crystal & symmetry & case & method & result \\
\hline
tetragonal Ag1 Cu1 V2 & P4mm, No. 99 & - & DFT (PBEsol) & bulk elastic modulus 164 GPa \\
tetragonal Cd3 La1 Lu1 Sc1 & I4/mmm, No. 139 & - & MACE-MPA-0 (machine-learned potential) & modulus of rigidity (Hill average) 23.58 GPa; Hill-averaged Young's modulus 61.87 GPa; single-crystal elastic constant C11 97.47 GPa; single-crystal elastic constant C12 12.12 GPa; single-crystal elastic constant C13 50.08 GPa; single-crystal elastic constant C33 79.74 GPa \\
tetragonal Al1 Cu3 & I4/mmm, No. 139 & lattice fixed to that of Co$_{3}$Al & r2SCAN meta-GGA & softest optical mode frequency at q = 0 (negative if unstable) 191.3 cm^-1 \\
trigonal Cs1 In1 O8 W2 & P$\bar{3}$m1, No. 164 & -1% biaxial strain parallel to (10$\bar{1}$0) & WC & mean atomic volume 20 Å³ per atom \\
tetragonal Ba4 O8 Sr2 Zr1 & I4/mmm, No. 139 & - & DFT (PBEsol) & static relative permittivity 38 \\
rhombohedral Al1 Ba1 Ga1 Pd1 & R3m, No. 160 & - & HSE06 hybrid DFT & density of states within about 0.2 eV of the Fermi energy 0.634 states/eV per atom; ⟨v$_{F}$⟩ 4.389 10⁵ m/s; modulus of rigidity (Hill average) 22.21 GPa; Hill-averaged Young's modulus 58.53 GPa; single-crystal elastic constant C11 117.1 GPa; single-crystal elastic constant C12 55.08 GPa \\
Ru2GeGa & P4/mmm & - & r²SCAN+rVV10 & formation energy from the elements -0.3 eV per atom \\
orthorhombic Al3 As2 P1 & Imm2, No. 44 & under 4 GPa & r2SCAN meta-GGA & theoretical minimum direct band gap 1.856 eV \\
orthorhombic C2 La5 Si1 Sn1 Y1 & Immm, No. 71 & - & HSE06 hybrid DFT & mean atomic volume 27 Å³ per atom \\
orthorhombic ordered In$_{0.25}$Ga$_{0.75}$P$_{0.75}$As$_{0.25}$ & Amm2, No. 38 & [001] axis strained uniaxially by -1% & r2SCAN meta-GGA & mean atomic volume 22 Å³ per atom \\
tetragonal Al1 Cd1 In1 Te4 & I$\bar{4}$, No. 82 & - & HSE06 hybrid DFT & mean atomic volume 35 Å³ per atom \\
TiAl2Si & I-4m2 & on the lattice of ZrAl2Si & PBEsol+SOC & density of states within about 0.2 eV of the Fermi energy 0.308 states/eV per atom; ⟨v$_{F}$⟩ 2.864 10⁵ m/s \\
orthorhombic BaF2 & Pnma & - & DFT-LDA & softest optical mode frequency at q = 0 (negative if unstable) 45.82 cm^-1 \\
rhombohedral Bi2 Ga5 P1 Sb2 & R3m, No. 160 & - & r²SCAN+D4 & mean atomic volume 28 Å³ per atom \\
Hf4AgZnN2 & P-6m2 & - & r2SCAN meta-GGA & density ρ 12.02 g/cm³; mean nearest-neighbor separation 2.411 angstrom; lattice parameter a 3.215 angstrom; c lattice constant 14.12 angstrom; average nearest-neighbor distance at the 12-coordinate Ag site 3.106 angstrom \\
tetragonal BeH$_{2}$ (beryllium hydride) & I$\bar{4}$2d, No. 122 & -3.6% axial strain along [100] at fixed cross-section & optB86b-vdW & E$_{strain}$ 2.415 meV atom⁻¹; σ$_{uniaxial}$ (tensile > 0) -2.374 GPa \\